Calculated properties

In the lab, CSi (phase not stated) shows a refractive index of 2.654. When CSi [P3m1] is calculated with MVS, the onset of strong absorption (10 per μm) is 5.276 eV, the reflectance at 589 nm is 19.42 %, the refractive index at 589 nm is 2.576, the extinction coefficient at 589 nm is 0.000, the refractive index at 193 nm is 3.748 and the extinction coefficient at 193 nm is 0.933.

When hexagonal LiO [P63/mmc] (+1.5% uniaxial strain along [1-100], other dimensions held) is calculated with PBEsol, the onset of strong absorption (10 per μm) is 4.134 eV, the reflectance at 589 nm is 10.87 %, the refractive index at 589 nm is 1.983, the extinction coefficient at 589 nm is 0.025, the refractive index at 193 nm is 1.837 and the extinction coefficient at 193 nm is 0.016.

We ran PBEsol on BiKO₆Zr₂ [R3] and found that its onset of strong absorption (10 per μm) is 3.801 eV, its reflectance at 589 nm is 17.47 %, its refractive index at 589 nm is 2.437, its extinction coefficient at 589 nm is 0.000, its refractive index at 193 nm is 1.868 and its extinction coefficient at 193 nm is 1.923.

In experiments on unstrained Ge (amorphous), the refractive index is 4 (long-wavelength limit). When Ge-III ((100)-plane biaxial strain: -1.5%) is calculated with HSE06, the onset of strong absorption (10 per μm) is 1.646 eV, the reflectance at 589 nm is 55.50 %, the refractive index at 589 nm is 6.273, the extinction coefficient at 589 nm is 1.869, the refractive index at 193 nm is 1.035 and the extinction coefficient at 193 nm is 2.747.

When AgBC₄P₄ [P4̄3m] is calculated with HSE06, the onset of strong absorption (10 per μm) is 4.174 eV, the reflectance at 589 nm is 11.16 %, the refractive index at 589 nm is 2.003, the extinction coefficient at 589 nm is 0.000, the refractive index at 193 nm is 1.541 and the extinction coefficient at 193 nm is 0.943.

Experiment gives Li3N (P6/mmm) a refractive index of 2.12 (at 589 nm). We ran B1WC on Li3N [P6/mmm] and found that its onset of strong absorption (10 per μm) is 2.757 eV, its reflectance at 589 nm is 18.16 %, its refractive index at 589 nm is 2.485, its extinction coefficient at 589 nm is 0.002, its refractive index at 193 nm is 1.009 and its extinction coefficient at 193 nm is 0.537.

We ran GW (G₀W₀@HSE06) on BaO₃Pb₂ [C2/c] (under 2 GPa pressure) and found that its onset of strong absorption (10 per μm) is 3.436 eV, its reflectance at 589 nm is 16.54 %, its refractive index at 589 nm is 2.371, its extinction coefficient at 589 nm is 0.000, its refractive index at 193 nm is 2.066 and its extinction coefficient at 193 nm is 1.475.

Measurements on O5Ta2 (phase not stated) at ambient pressure find a refractive index of 2.24 (single crystal, at 514.5 nm). When O₅Ta₂ [C2/m] (under 12 GPa pressure) is calculated with r²SCAN, the onset of strong absorption (10 per μm) is 3.821 eV, the refractive index at 589 nm is 2.331, the extinction coefficient at 589 nm is 0.000 and the refractive index at 193 nm is 2.120.

When tetradymite-type Bi₂Se₂Te (uniaxial strain ∥ [0001]: +2.4%) is calculated with mBJ, the onset of strong absorption (10 per μm) is 1.682 eV, the reflectance at 589 nm is 54.00 %, the refractive index at 589 nm is 5.719, the extinction coefficient at 589 nm is 2.142, the refractive index at 193 nm is 0.943 and the extinction coefficient at 193 nm is 1.579.

Experiment gives BiF3 (cubic, Fm-3m) at ambient pressure a refractive index of 1.74 (at 589 nm). When BiF3 [P63/mmc] (at 7.5 GPa) is calculated with r²SCAN, the onset of strong absorption (10 per μm) is 6.101 eV, the reflectance at 589 nm is 10.15 %, the refractive index at 589 nm is 1.935, the extinction coefficient at 589 nm is 0.000, the refractive index at 193 nm is 3.037 and the extinction coefficient at 193 nm is 0.892.

We ran HLE17 on F₄In₂Sn [I4/mmm] and found that its onset of strong absorption (10 per μm) is 2.940 eV, its reflectance at 589 nm is 16.48 %, its refractive index at 589 nm is 2.367, its extinction coefficient at 589 nm is 0.000, its refractive index at 193 nm is 1.210 and its extinction coefficient at 193 nm is 0.807.

We ran HSE12 on HgSe₃Te₃Zn₅ [P3m1] and found that its onset of strong absorption (10 per μm) is 3.399 eV, its reflectance at 589 nm is 22.67 %, its refractive index at 589 nm is 2.802, its extinction coefficient at 589 nm is 0.193, its refractive index at 193 nm is 2.412 and its extinction coefficient at 193 nm is 1.972.

We ran PBEsol+U on stannite Ag₂S₄SnZn and found that its onset of strong absorption (10 per μm) is 1.911 eV, its reflectance at 589 nm is 24.58 %, its refractive index at 589 nm is 2.827, its extinction coefficient at 589 nm is 0.590, its refractive index at 193 nm is 2.202 and its extinction coefficient at 193 nm is 1.819.

We ran GW (G₀W₀@HSE06) on AuCNO [Pm] (fixed AgNCO cell) and found that its onset of strong absorption (10 per μm) is 1.999 eV, its reflectance at 589 nm is 31.33 %, its refractive index at 589 nm is 3.396, its extinction coefficient at 589 nm is 0.676, its refractive index at 193 nm is 2.225 and its extinction coefficient at 193 nm is 1.942.

We ran r²SCAN on AlBiO₃ [R3m] and found that its onset of strong absorption (10 per μm) is 3.940 eV, its reflectance at 589 nm is 17.29 %, its refractive index at 589 nm is 2.424, its extinction coefficient at 589 nm is 0.000, its refractive index at 193 nm is 2.552 and its extinction coefficient at 193 nm is 1.637.

As measured, unstrained AgGaSe2 (chalcopyrite, I-42d) has a refractive index of 2.57. We ran HSE06 on chalcopyrite AgGaSe₂ [I4̄2d] (strained +2.25% in shear between [001] and [110]) and found that its onset of strong absorption (10 per μm) is 2.965 eV, its reflectance at 589 nm is 22.39 %, its refractive index at 589 nm is 2.777, its extinction coefficient at 589 nm is 0.215, its refractive index at 193 nm is 2.268 and its extinction coefficient at 193 nm is 1.490.

When Cl₂HgO₂Pb₂ [C2/m] (+2.4% biaxial strain in (010), no Poisson relaxation) is calculated with DSH, the onset of strong absorption (10 per μm) is 4.624 eV, the reflectance at 589 nm is 13.23 %, the refractive index at 589 nm is 2.144, the extinction coefficient at 589 nm is 0.000, the refractive index at 193 nm is 2.483 and the extinction coefficient at 193 nm is 1.383.

When LuMoN₃ [Ama2] is calculated with HSE06, the onset of strong absorption (10 per μm) is 2.760 eV, the reflectance at 589 nm is 25.84 %, the refractive index at 589 nm is 3.068, the extinction coefficient at 589 nm is 0.000, the refractive index at 193 nm is 2.560 and the extinction coefficient at 193 nm is 1.747.

When LaLu₂O₇Ta [Cmcm] ((001)-plane biaxial strain: +0.75%) is calculated with r²SCAN, the onset of strong absorption (10 per μm) is 4.733 eV, the reflectance at 589 nm is 13.53 %, the refractive index at 589 nm is 2.164, the extinction coefficient at 589 nm is 0.000, the refractive index at 193 nm is 2.423 and the extinction coefficient at 193 nm is 0.926.

When In2AlP2As [P3m1] is calculated with r²SCAN, the onset of strong absorption (10 per μm) is 2.479 eV, the reflectance at 589 nm is 31.48 %, the refractive index at 589 nm is 3.543, the extinction coefficient at 589 nm is 0.205, the refractive index at 193 nm is 1.449 and the extinction coefficient at 193 nm is 2.634.

We ran HSE06 on PbS₇SeZn₇ [P3m1] and found that its onset of strong absorption (10 per μm) is 3.063 eV, its reflectance at 589 nm is 19.53 %, its refractive index at 589 nm is 2.578, its extinction coefficient at 589 nm is 0.118, its refractive index at 193 nm is 2.862 and its extinction coefficient at 193 nm is 1.391.

When Ge₂HfO₈Ti [I4̄] ((001)-plane biaxial strain: -1.6%) is calculated with r²SCAN, the onset of strong absorption (10 per μm) is 3.326 eV, the reflectance at 589 nm is 16.01 %, the refractive index at 589 nm is 2.334, the extinction coefficient at 589 nm is 0.000, the refractive index at 193 nm is 2.358 and the extinction coefficient at 193 nm is 1.074.

When AgCdCsSe₂ [I4̄m2] (fixed CsAgCdTe₂ cell) is calculated with HSE06, the onset of strong absorption (10 per μm) is 2.967 eV, the reflectance at 589 nm is 16.61 %, the refractive index at 589 nm is 2.351, the extinction coefficient at 589 nm is 0.218, the refractive index at 193 nm is 2.235 and the extinction coefficient at 193 nm is 1.169.

We ran r²SCAN on NO₂SrTa [Pmc2₁] (uniaxial strain ∥ [010]: +2%) and found that its onset of strong absorption (10 per μm) is 3.198 eV, its reflectance at 589 nm is 21.55 %, its refractive index at 589 nm is 2.717, its extinction coefficient at 589 nm is 0.193 and its refractive index at 193 nm is 1.920.